Simulation summary

compound	symmetry	case	method	remark	result
trigonal PtGaGe	P3m1, trigonal	-	DFT (r2SCAN)	-	energy of formation -0.47 eV/atom
orthorhombic CrTi2O6	Pmma, orthorhombic	-	DFT (r2SCAN)	-	density 4.46 g/cm³; energy above competing phases 25 meV/atom; cohesive energy 6.24 eV/atom; states at Fermi level 0.07 per eV per atom
triclinic Li2CaZrF8	P-1, triclinic	-	hybrid DFT (HSE06)	-	energy of formation -3.62 eV/atom
hexagonal Ti6InGa	P-6m2, hexagonal	-	DFT-PBEsol	-	density 5.89 g/cm³; energy above competing phases 18 meV/atom; states at Fermi level 0.71 per eV per atom
W3Te2Se4	Cm	-	r²SCAN+rVV10	-	energy above competing phases 23 meV/atom
trigonal Ca5ScS6	P-3m1, trigonal	-	DFT (r2SCAN)	-	shear modulus 47 GPa; Young's modulus 115 GPa
CaFe2As2	I4/mmm	-	DFT (r2SCAN)	-	density 5.39 g/cm³; energy above competing phases 7 meV/atom; cohesive energy 4.01 eV/atom; states at Fermi level 0.11 per eV per atom
orthorhombic Ta2NiRhB2	Pmn21, orthorhombic	-	DFT (r2SCAN)	-	bulk modulus 292 GPa
trigonal Ni5Ir10Au3	P-3m1, trigonal	-	DFT (r2SCAN)	the magnetic order is undecided	net moment 0.13 μB/atom
hexagonal KMg3SbTe2	P63mc, hexagonal	-	DFT (r2SCAN)	-	net moment 0.00 μB/atom
Li3Ga4Se8	P-4	-	r²SCAN+rVV10	the magnetic order is undecided	largest atomic moment 0.11 μB; magnetisation 0.03 T; size of the spin polarisation at Fermi level 70 %
tetragonal Sr4Ti3GeO12(001) slab	P4/m, tetragonal	-	DFT (r2SCAN)	-	surface energy 1.23 J/m2
LuRhO3 perovskite(112) slab	-	on: cation	DFT (r2SCAN)	with the H2O split	adsorption energy of H2O on a metal or metalloid ion -2.77 eV; adsorption energy of H2O on a metal or metalloid ion less that of NH3 -0.71 eV
rhombohedral Mg17V6O32(10-11) slab	R-3m, rhombohedral	-	DFT (r2SCAN)	may be polar	surface energy 1.38 J/m2
Sr2Pa3Hf5N10	C2/m	-	DFT (r2SCAN)	-	net moment 0.00 μB/atom
triclinic AgGa6Br6Cl5	P1, triclinic	-	evGW0	-	calculated band gap 3.05 eV
monoclinic MnVO4	C2/c, monoclinic	-	r²SCAN+U	-	bulk modulus 75 GPa
orthorhombic Mg2WMoN4(010) slab	Pmmn, orthorhombic	-	DFT (r2SCAN)	may be polar	surface energy 3.75 J/m2
tetragonal Pr2Ru3Ge5(110) slab	P4/mnc, tetragonal	-	DFT-PBEsol	-	surface energy 1.62 J/m2
monoclinic Ru2GaP(10-1) slab	P21, monoclinic	-	r²SCAN+rVV10	-	surface energy 2.07 J/m2
monoclinic NdTbGaAlO6	P21, monoclinic	-	hybrid DFT (HSE06)	-	electronic permittivity 3.99; lowest optical vibration at Γ 96 cm⁻¹; highest vibration at Γ, with the longitudinal shift 726 cm⁻¹
rhombohedral LiMgB3C3(0001) slab	R-3c, rhombohedral	-	DFT (r2SCAN)	-	work function 3.24 eV
trigonal RbK2TmV2O8	P-3m1, trigonal	-	DFT-PBEsol	-	energy to lift an f electron into the empty bands, in the Hubbard-I limit 5.5 eV
GaB4As5	I-4	(130) surface	DFT (r2SCAN)	-	surface energy 1.23 J/m2